Simulation summary

r2SCAN+rVV10 run on stannite Cu2CdSnSe4 (I-42m) (remark: only rough, in a semimetal) finished: ratio of the two largest principal plasma energies (smaller/larger) = 0.86
Boltzmann equation in the hybrid HSE06 run on LuScB2O6 (No. 148) finished: coherence fraction κC/κL at room temperature (HSE06, BTE) = 2.99 %, lattice thermal conductivity anisotropy ratio κ_max/κ_min at room temperature (BTE, HSE06) = 1.23, lowest directional lattice thermal conductivity at room temperature from the Boltzmann transport equation with HSE06 = 8.30 W/mK, mean relative phonon linewidth at room temperature (HSE06) = 1.5 %, average κL at room temperature (HSE06, BTE) = 9.59 W/mK